{"compound": "weberite Na2NiCrF7", "system": "(001) biaxial strain, ε = -1.5%", "method": "GGA-PBEsol", "remark": "doubtful", "direction-averaged hole mass m_h (harmonic mean) [m0]": 6.119}
{"compound": "monoclinic C14H8S6", "space_group": "P21/c, No. 14", "system": "under an applied pressure of 3 GPa", "method": "r2SCAN+D3(BJ)", "direction-averaged hole mass m_h (harmonic mean) [m0]": 1.746}
{"compound": "hexagonal lanthanum(III) oxide", "space_group": "P-3m1, No. 164", "system": "under uniaxial strain of -2% in the [11-20] direction", "method": "BLYP", "direction-averaged hole mass m_h (harmonic mean) [m0]": 1.407}
{"compound": "monoclinic C4H6N6S3", "space_group": "C2/c, No. 15", "method": "r2SCAN+rVV10", "direction-averaged hole mass m_h (harmonic mean) [m0]": 2.183}
{"compound": "high tridymite (silicon dioxide)", "system": "shear strain of +2.4% between the [1-100] and [0001] directions", "method": "LMBJ", "remark": "doubtful", "direction-averaged hole mass m_h (harmonic mean) [m0]": 1.921}
{"compound": "triclinic ordered Sr0.5Ca0.5Ti2O5", "space_group": "P1, No. 1", "system": "(100) biaxial strain, ε = -1%", "method": "GGA-PBEsol", "remark": "doubtful", "direction-averaged hole mass m_h (harmonic mean) [m0]": 3.189}
{"compound": "In7GaSe4S4", "space_group": "P3m1", "system": "at 1 GPa", "method": "r2SCAN+D3(BJ)", "direction-averaged hole mass m_h (harmonic mean) [m0]": 0.298}
{"compound": "C2ClNO", "space_group": "P-1", "system": "at 1.5 GPa", "method": "N12-SX", "remark": "doubtful", "direction-averaged hole mass m_h (harmonic mean) [m0]": 3.540}